crystal	space group	system	theory	result
SrHfIr2Al	I-4m2	(100) slab, 12.7 Å film	optB88-vdW	electronic density of states near the Fermi level (within about 0.2 eV) 0.535 states/eV per atom
Mg3Cd2ZnS6	P3m1	point defect V_Zn^{×}, 48-atom cell	r2SCAN meta-GGA	avg. 1NN radial relaxation around the defect (+ outward, − inward) 0.059 angstrom; maximum host-atom displacement Δr_max 0.247 angstrom